crystal & system & functional & remark & Morse-estimated fundamental ν_01 [cm^-1] \\
\hline
amorphous SiO2 with 4.1 OH per nm² & band of the O-H stretch of hydrogen-bonded OH bonded to Si (the lower in wavenumber of 2 such; one mode per cell) at the reacting site before the step O-H* + SiMe3(OEt) → O-SiMe2(OEt)* + CH4, 1.5 nm² cell & r²SCAN+rVV10 & such values missed their lab check in r2SCAN+rVV10; one small patch, and a learned potential made the glass; rough for a hydrogen-bonded group & 3197 \\